At the DFT (PBEsol) level, the (11-20) surface plane of LiCdSn intermetallic (P63/mmc, hexagonal) (7.2 Å film) shows a work function of 4.36 eV.
According to DFT (LDA), a two-dimensional (2D) nanosheet of PtSTe (P63mc, hexagonal) (5 layers) (remark: doubtful) has a work function of 4.51 eV.
At the MACE-MPA-0 (machine-learned potential) level, O substituting for N in Ta2CN (Pmma) (1 in 8) shows a substitution energy of -0.83 eV.
According to SCAN, a neutral Al vacancy (site 1 of 6) in Al2AsSb (P1) (24-atom cell, from the pure elements) (remark: doubtful: it includes the strain energy of another functional's geometry) has a formation energy of 3.29 eV.
According to DFT (PBE), the (100) surface plane of VCoSi (vanadium cobalt silicide) (Pnma, orthorhombic) (6.0 Å film) has a mean distance to the nearest neighbour of 2.315 Å, a distance between the film's outermost nuclei of 5.717 Å and a shortest distance between two atoms of 2.238 Å.
According to DFT (PBEsol), the (10-10) surface plane of Zr2NbN3 (zirconium niobium nitride) (P-3m1, trigonal) (8.4 Å film) (remark: doubtful: it includes the strain energy of another functional's geometry) has a surface energy of 2.83 J/m².
At the vdW-DF2 level, a manganese-for-scandium substitution (site 1 of 2) in Sc2PbSnO6 (scandium lead tin oxide) (R3, rhombohedral) (1 in 6) (remark: doubtful: it includes the strain energy of another functional's geometry) shows a substitution energy of 5.37 eV.
At the DFT (PBEsol) level, BaLa2ZrO6 (barium lanthanum zirconium oxide) (P21/c, monoclinic) shows a bulk modulus of 93 GPa.
According to DFT (PBEsol), a zinc-for-aluminum substitution in H-phase AlTi2N (1 in 8) has a density of states within about 0.4 eV of the Fermi level of 0.450 states/eV per atom.
At the DFT (LDA) level, a neutral Ba vacancy in BaTiO3 (Amm2) (under +2.4% of biaxial strain in the (001) plane, 30-atom cell) (remark: doubtful: the moment doesn't fit the electron count, so bands are partly filled on this k-mesh) shows a net spin moment of the cell of 1.71 μB and a largest spin moment on one atom of 0.125 μB.
At the PET-OMat-S (machine-learned potential) level, NbRu3Al2 intermetallic (Cmmm, orthorhombic) shows a formation energy of -0.61 eV per atom.
According to DFT (PBE), a sodium-for-rubidium substitution (20-fold site) in Rb2Hf2O5 (rubidium hafnium oxide) (P4/mmm, tetragonal) (1 in 8) has a lattice constant a of 4.039 Å, a lattice constant c of 9.169 Å, a mean distance from the doped site to its 20 nearest neighbours of 3.192 Å and a change in volume per atom of -0.912 %.
According to DFT (PBEsol), ordered Hg0.4Mg0.2Zn0.4S0.4Te0.6 (Pm, monoclinic) has an energy of mixing from Hg2Zn3S2Te3 and Hg2Mg3S2Te3 in the Cm structure of -7.817 meV/atom.
According to PBE0@PBE, the (010) surface of InGaN2 (Pmc21) (11.7 Å film) has an ionization energy of 6.23 eV.
According to SevenNet-0 (machine-learned potential), the (001) surface of Y2HfO5 (Cmcm) (16.3 Å film) has a surface energy of 1.18 J/m².
At the BLYP level, a (110) film of NiZn (about 8 Å thick, with Pt for the outermost Zn) (remark: doubtful) shows a density of states within about 0.2 eV of the Fermi level of 1.149 states/eV per atom and a spin polarisation near the Fermi level of -25.02 %.